Calculated properties

- Ni2Ga in P63/mmc, (11-24) surface, no spin: r2SCAN surface energy per unit area 1.92 J/m²